pristine rhodium (111) substrate, surface Rh atom (bonded to 9 Rh, and to Cl of the adsorbate; level with the adsorbate-free surface's top heavy atom; one of 3 alike) beside the adsorbed product of the step TiCl4 → TiCl3* + Cl*, adsorption density 1.01 nm⁻²; PBEsol ΔSCF on r²SCAN+rVV10 geometries (remark: its lab check passed, but had no case like this; the product may have lower forms); Rh 3d5/2 BE (vs. E_F, one-point calibration to experiment): 306.91 eV; E_B(Rh 3d5/2) − E_B(substrate Rh 3d5/2): -0.31 eV